First-principles data

Task: estimate the r2SCAN+rVV10 result for Ga₂Te₂S₃ (space group C2/m).
Answer: heat of formation -0.4 eV/atom

Q: What does r²SCAN give for the scandium gallium aluminum phosphide ScGaAl₂P₄ (space group C2/m)?
A: The DOS within ~0.2 eV of E_F is 0.252 states/eV per atom.

Task: estimate the MACE-MPA-0 (machine-learned potential) result for the potassium ytterbium oxide KYbO₂ (space group R3̄m).
Answer: volume per atom 16 Å3/atom

Q: What does TPSS give for the niobium indium gallium carbide Nb₄InGaC₂ (space group P6̄m2)?
A: The DOS within ~0.2 eV of E_F is 0.439 states/eV per atom.

Task: estimate the BEEF-vdW result for VSeS (space group Pm) (lattice parameters set to TaSeS values).
Answer: DOS within ~0.4 eV of E_F 0.584 states/eV per atom, spin polarization around the Fermi energy 22.37 % and highest spin moment of any atom 1.084 μ_B

Task: estimate the HSE result for InAl₂P₂Sb (space group Imm2).
Answer: calculated smallest direct gap 1.266 eV

Q: What does GGA-PBEsol give for MgPt4Ag (space group F-43m)?
A: The volume per atom is 17 Å3/atom.

Q: What does rVV10 give for C₆H₄BCl₃N₂Te (space group C2/m) (lattice parameters set to C₆H₄BCl₃N₂Se values)?
A: The directionally averaged hole effective mass (harmonic mean) is 1.087 mₑ.